Calculated properties

gaseous La(SH)⁻, doublet, anion of: (sulfanyl)lanthanum by ωB97X-D3(BJ) → d(La–S) 2.726 Å
gaseous La(SH), name: (sulfanyl)lanthanum by ωB97X-D3(BJ) → d(La–S) 2.616 Å
gaseous LaS⁻, singlet, anion of: lanthanum monosulfide by ωB97X-D3(BJ) → d(La–S) 2.430 Å